{"formula": "LaTa₃O₉", "sg": "Pmmm", "case": "start: r²SCAN, carriers: electrons", "xc": "G₀W₀@r2SCAN, with spin-orbit coupling where it matters, averaged at 300 K, over all directions", "G0W0 avg. electron mass m* [mₑ]": 0.77}
{"formula": "Ba₂BiAlO₆", "sg": "Fm3̄m", "case": "start: HSE06, carriers: electrons", "xc": "G₀W₀@HSE06, with spin-orbit coupling where it matters, averaged at 300 K, over all directions", "G0W0 avg. electron mass m* [mₑ]": 0.21}